Calculated properties

Formula & Space group & System & Method & Density of states within about 0.4 eV of the Fermi level [states/eV per atom] \\
\hline
Pd4GaAl3 & R3 & neutral Pd-on-Ga antisite, 32-atom cell & HSE06 & 0.308 \\